DFT results

Ag3Sb [Pm-3m], P = 10 GPa by PW91 → calculated bandgap energy 0.00 eV [experimental value: Ag3Sb (phase not stated) at ambient pressure: band gap 0 eV (metallic, no gap)]
K4Sb3 [Cmcm] by PET-OMat-S (machine-learned potential) → cell volume per atom 41.3 A^3/atom